Calculated properties

RePdAgIn (F$\bar{4}$3m) was studied in PBE, where its average volume per atom equals 17.3 Å^3/atom.